According to r2SCAN+rVV10, Ba₂AuN (Cmcm, orthorhombic) has a formation energy of -0.69 eV per atom. At the PBE level, Al(OH)F₂ (Pnma, orthorhombic) shows a formation energy of -2.67 eV per atom. At the PBE level, CsSrVO₄ (P2₁/m, monoclinic) shows a formation energy of -2.62 eV per atom. At the r2SCANh level, double perovskite Ba₂CaTeO₆ shows a formation energy of -2.63 eV per atom. At the r2SCAN level, NbVB₃ (Cmcm, orthorhombic) shows a formation energy of -0.82 eV per atom. At the r2SCAN level, Ca3P3N7 (P2/c) shows a formation energy of -1.16 eV per atom. According to r2SCAN, Hf₂CoGa₈ (P4/mmm, tetragonal) has a formation energy of -0.36 eV per atom. At the r2SCAN+U+rVV10 level, FeMoO₄Br (P4/nmm, tetragonal) shows a formation energy of -1.59 eV per atom. According to r2SCAN+D4, IBrCl2 (P-1) has a formation energy of -0.16 eV per atom. At the r2SCAN level, MgS₂O₆ (P2₁/c, monoclinic) shows a formation energy of -1.77 eV per atom. At the r2SCAN level, MgBeAlB₁₃ (C2/m, monoclinic) shows a formation energy of -0.03 eV per atom. According to r2SCAN, CaGeN2 (Pna21) has a formation energy of -0.79 eV per atom. At the r2SCAN+U level, CoAlCr₂O₆ (R3, rhombohedral) shows a formation energy of -2.31 eV per atom. According to r2SCAN, Li₂AgCuO₄ (P2/c, monoclinic) (no spin) has a formation energy of -1.04 eV per atom. At the r2SCAN level, Pd₄BiSb₁₂ (Im-3, cubic) shows a formation energy of -0.17 eV per atom. According to r2SCAN, Mn₆FeIr₂Ga (I4₁md, tetragonal) has a formation energy of -0.29 eV per atom.